Computed values

crystal & space group & method & bulk modulus [GPa] \\
\hline
AlPO3Se & P1 & SevenNet-l3i5 (machine-learned potential) & 23 \\
NbZrHf2N4 & Pmmm & MACE-MPA-0 (machine-learned potential) & 272 \\
SrCa3Zn2 & P4mm & PET-MAD-S 1.6 (machine-learned potential) & 23 \\
Al2TeS & C2/m & PET-MAD-S 1.6+D3(BJ) (machine-learned potential) & 30 \\
Mg2PtAuGa & C2/c & GGA-PBEsol & 100 \\
RhIrLa & Imma & GGA-PBEsol & 174 \\
Ru6TiP4 & P-6m2 & GGA-PBEsol & 272 \\
PdAg2Ga & Fmmm & GGA-PBEsol & 127 \\